crystal; case; theory; remark; mean length of the bonds involved in the stretch [Å]
amorphous SiO2 surface model (OH coverage = 4.1 nm⁻²); "band of the symmetric Si-O stretch of O bonded to C and Si (mixed with the Si-C stretch of CH2 bonded to C and Si; one mode per cell) at the reacting site after the step O-H* + Si(nPr)(OMe)3 → O-Si(nPr)(OMe)2* + MeOH, 1.5 nm² cell"; rev-vdW-DF2; "one small patch, and a learned potential made the glass; the product may have lower forms"; 1.655